Pb₂FeNaO₆ (R3) by DFT (r2SCAN) -> magnetization M 0.3 μ_B/atom
double perovskite ErBa₂SbO₆ by sX-LDA -> magnetization M 0.3 μ_B/atom
ZnCu₂SiSe₂Te₂ (Fmm2), ε_[001] = -1%, uniaxial by DFT-PBEsol -> lowest optical phonon frequency at Γ (imaginary shown as negative) 50.17 cm⁻¹
Mg4ZnS3Se2 (R3m), -0.5% biaxial strain in the (0001) plane by DFT (r2SCAN) (remark: without LO-TO splitting) -> highest optical phonon frequency at Γ 405 cm⁻¹